(10-11)-oriented BiF6Fr2 surface in P-3m1, 7.6 Å thick
functional: r2SCAN-L
remark: doubtful: it includes the strain energy of another functional's geometry
E_surf: 0.16 J/m^2

(010)-oriented Pb3SSeTe surface in P2_1/m, 8.7 Å thick
functional: r2SCAN+rVV10
remark: doubtful: it includes the strain energy of another functional's geometry
E_surf: 0.36 J/m^2

(10-10)-oriented CLa3Sb surface in P6_3/mmc, 12.1 Å thick
functional: HISS
remark: doubtful: it includes the strain energy of another functional's geometry
E_surf: 0.54 J/m^2

(100)-oriented AsCdK surface in P4/nmm, 4.5 Å thick
functional: optB88-vdW
remark: doubtful: it includes the strain energy of another functional's geometry
E_surf: 0.53 J/m^2

(010)-oriented orthorhombic Cu2GeSe3 surface in Imm2, 5.8 Å thick
functional: LDA
E_surf: 0.50 J/m^2

(010)-oriented PRuSe surface in P2_1/c, 11.8 Å thick
functional: PET-OMAD-S (machine-learned potential)
E_surf: 1.31 J/m^2

(100)-oriented Cl5Fr2OTa surface in I4mm, 10.6 Å thick
functional: HSE
E_surf: 0.08 J/m^2

(001)-oriented CuO8P2Sr2 surface in C2/m, 6.3 Å thick
functional: SevenNet-l3i5 (machine-learned potential)
remark: not the ground state
E_surf: 0.37 J/m^2

(0001)-oriented AsFr3 surface in P6_3/mmc, 22.7 Å thick
functional: GGA-PBEsol
E_surf: 0.14 J/m^2

(10-11)-oriented Mn2Te3 surface in P6_3/mcm, 4.0 Å thick
functional: MACE-MPA-0 (machine-learned potential)
E_surf: 0.28 J/m^2

(100)-oriented SnV7 surface in I4/mmm, 6.4 Å thick
functional: MACE-MPA-0 (machine-learned potential)
E_surf: 2.06 J/m^2

(100)-oriented ordered CdS0.5Te0.5 surface in Pmn2_1, 13.1 Å thick
functional: Stillinger-Weber (force field)
E_surf: 0.69 J/m^2

(110)-oriented Ba2NaO6Ru surface in Fm-3m, 8.7 Å thick
functional: SevenNet-l3i5 (machine-learned potential)
E_surf: 0.58 J/m^2

(010)-oriented Au5FePd6 surface in Cmmm, 11.9 Å thick
functional: r²SCAN
E_surf: 1.33 J/m^2

(010)-oriented Pb4Se2SnTe3 surface in Cm, 6.7 Å thick
functional: PET-OMAD-S (machine-learned potential)
E_surf: 0.49 J/m^2

(010)-oriented Nb2Se4V surface in C2/m, 3.4 Å thick
functional: LDA
remark: not the ground state; doubtful: it includes the strain energy of another functional's geometry
E_surf: 1.01 J/m^2

Ti4O5 in I4/m, (001) surface, 4.1 Å film
functional: GGA-PBEsol
E_surf: 0.96 J/m^2

Mo3Co2NiSi3 in P3m1, (11-20) surface, 7.6 Å film
functional: PET-OMat-S (machine-learned potential)
E_surf: 1.87 J/m^2

(110)-oriented CuPd2Pt surface in Cmcm, 10.8 Å thick
functional: vdW-DF2
remark: doubtful: it includes the strain energy of another functional's geometry
E_surf: 1.23 J/m^2

(100)-oriented FeNb5 surface in Cmmm, 4.5 Å thick
functional: MEAM (force field)
E_surf: 2.16 J/m^2

(100)-oriented Si3TaTi2 surface in P2/m, 11.2 Å thick
functional: GGA-PBEsol
E_surf: 1.96 J/m^2

Ni5Ga4Al in P4/mmm, (110) surface, 6.1 Å film
functional: LDA
remark: doubtful: it includes the strain energy of another functional's geometry
E_surf: 1.58 J/m^2

(11-20)-oriented CaGaPt surface in P-6m2, 4.3 Å thick
functional: r²SCAN
E_surf: 0.97 J/m^2

Ta2NiAl3 in P63/mmc, (10-10) surface, 8.8 Å film
functional: LDA
remark: doubtful: it includes the strain energy of another functional's geometry
E_surf: 2.60 J/m^2

(100)-oriented AlO6Ta2 surface in P4_2/mnm, 4.6 Å thick
functional: r²SCAN
E_surf: 1.37 J/m^2

Y2Ti2O5S2 in I4/mmm, (101) surface, 7.4 Å film
functional: HSE
E_surf: 0.97 J/m^2

(10-10)-oriented Hf6In2N surface in P-3m1, 10.8 Å thick
functional: GGA-PBEsol
E_surf: 1.65 J/m^2

V3Se4 in P63/m, (0001) surface, 6.6 Å film
functional: PET-OMat-S (machine-learned potential)
E_surf: 0.67 J/m^2

(100)-oriented AgO4PZn surface in I-4, 5.1 Å thick
functional: LDA
remark: doubtful: it includes the strain energy of another functional's geometry
E_surf: 0.67 J/m^2

TaTi4C5 in I4/m, (001) surface, 4.3 Å film
functional: r2SCAN+SOC
remark: doubtful: it includes the strain energy of another functional's geometry
E_surf: 1.97 J/m^2

(100)-oriented CuGaPt2 surface in I4/mmm, 4.0 Å thick
functional: MS-PBEl
remark: doubtful: it includes the strain energy of another functional's geometry
E_surf: 1.83 J/m^2

(001)-oriented Ag2Au5In3 surface in C2/c, 10.3 Å thick
functional: HSE
remark: doubtful: it includes the strain energy of another functional's geometry
E_surf: 0.76 J/m^2